Simulation summary

r²SCAN+U gives SrVO3 (strontium vanadium oxide) (P2_1/m, monoclinic) (300 K) a single-grain lattice thermal conductivity κ_l (a axis, 100 nm grain) of 3.0 W/m·K, a lattice contribution to the thermal conductivity along b within one grain of size 100 nm of 4.8 W/m·K and a single-grain lattice thermal conductivity κ_l (c axis, 100 nm grain) of 1.8 W/m·K.
r²SCAN+rVV10 gives Ba2GaSnP (P21/m) (at 300 K) a single-grain lattice thermal conductivity κ_l (a axis, 100 nm grain) of 0.90 W/m·K, a lattice contribution to the thermal conductivity along b within one grain of size 100 nm of 2.9 W/m·K and a single-grain lattice thermal conductivity κ_l (c axis, 100 nm grain) of 1.1 W/m·K.